Calculated properties

LaYSc2O6 (Cm, no. 8), ε_[100] = +0.75%, uniaxial by DFT (PBEsol) => volume 13 Å³ per atom
Sc2Ti2O7 (C2/m, no. 12) by PBE0 => calculated lowest direct band-gap energy E_dir 6.252 eV
Mg5SSe2Te2 (Imm2) by DFT-LDA => conduction-band effective mass 0.18 m_e
Bi2Zn (I4/mmm, no. 139) by DFT-LDA => near-Fermi-level density of states (DOS, window half-width ≈ 0.2 eV) 0.564 states/eV per atom
Ta4NbC5 (R-3m), +3% biaxial strain in the (0001) plane, other dimensions held by DFT-LDA => near-Fermi-level density of states (DOS, window half-width ≈ 0.2 eV) 0.370 states/eV per atom, ΔE vs. the undeformed cell 46.51 meV/atom, average in-plane stress (σxx + σyy)/2 (tensile > 0) 21.64 GPa
ordered Ga0.6Al0.4Sb (R3m, no. 160) by DFT (PBE) (remark: doubtful: the gap is so narrow that the bands may be crossed or inverted) => calculated E_gap 0.1 eV; vs measured: Ga0.6Al0.4Sb (alloy, F-43m): band gap 1.16 eV (300 K, cast ingot, p-type 8.6e17 to 2.8e18 cm-3, optical)
GeSi5 (P3m1, no. 156), pressurized to 4 GPa by Tersoff (force field) => frequency of the lowest Γ-point optical mode (negative values denote imaginary frequencies) 63.47 1/cm
quaternary Heusler CrFeCoGa (F-43m, no. 216) by DFT-LDA (remark: doubtful) => near-Fermi-level density of states (DOS, window half-width ≈ 0.2 eV) 1.420 states/eV per atom, mean Fermi velocity ⟨vF⟩ 1.598 10⁵ m/s, spin polarization near EF -62.94 %
ordered GaTe0.5Se0.5 (R3m, no. 160), under biaxial strain of -1.5% in the (0001) plane by PBE+D3(BJ) => ΔE vs. the undeformed cell 3.898 meV/atom, average in-plane stress (σxx + σyy)/2 (tensile > 0) -1.478 GPa
elemental silver (Im-3m, no. 229) by revPBE (remark: doubtful) => near-Fermi-level density of states (DOS, window half-width ≈ 0.2 eV) 0.284 states/eV per atom
ordered Cd0.5Zn0.5S0.5Se0.5 (Pmm2, no. 25), +1.6% axial strain along [001] at fixed cross-section by DFT (PBE) (remark: without LO-TO splitting) => ω_max(Γ) 250 1/cm
IrCoAl2 (P4/mmm) by MACE-MPA-0 (machine-learned potential) => volume 13 Å³ per atom
PtNi7Si8 (Cm, no. 8), ε_[010] = +3%, uniaxial by r2SCAN+rVV10 => volume 12 Å³ per atom
CoCu (P4/nmm, no. 129) by AM05 (remark: doubtful: it includes the strain energy of another functional's geometry) => formation energy from the elements 0.1 eV per atom
GeBi3SbTe7 (P3m1, no. 156) by rev-vdW-DF2 => conduction-band effective mass 0.11 m_e
Co5Cu (P-3m1) by MACE-MPA-0 (machine-learned potential) => B0 190 GPa
CuCo2Ni3 (C2/m, no. 12) by DFT (PBEsol) => formation energy from the elements 0.0 eV per atom
In5GaAs6 (P-4m2, no. 115), pressurized to 1.5 GPa by optB88-vdW (remark: without LO-TO splitting) => ω_max(Γ) 251 1/cm
AuCo4In3 (P-6m2, no. 187) by r2SCAN meta-GGA => magnetization M 1.0 μB per atom
LaPtAl3 (I4mm) by DFT (PBE) (remark: without LO-TO splitting) => ω_max(Γ) 327 1/cm
ordered SnZr0.5Ti0.5O3 (P4mm, no. 99) by HSEsol (remark: doubtful: the step to a band edge, which was taken from another method's bands, may not hold here) => calculated E_gap 2.8 eV
Fe2RuPd2Ni3 (Pmm2, no. 25), under biaxial strain of +1.5% in the (010) plane by DFT (PBE) => near-Fermi-level density of states (DOS, window half-width ≈ 0.2 eV) 1.079 states/eV per atom, spin polarization near EF -16.30 %, largest on-site spin moment 3.074 Bohr magnetons, ΔE vs. the undeformed cell 4.046 meV/atom, average in-plane stress (σxx + σyy)/2 (tensile > 0) 3.489 GPa
ordered In0.25Sc0.25Al0.5N (P3m1, no. 156), under biaxial strain of +1% in the (10-10) plane by HSE06 hybrid DFT => calculated lowest direct band-gap energy E_dir 2.557 eV
LaLi2In (Fm-3m, no. 225) by RPBE+D3 => near-Fermi-level density of states (DOS, window half-width ≈ 0.2 eV) 0.289 states/eV per atom, mean Fermi velocity ⟨vF⟩ 3.775 10⁵ m/s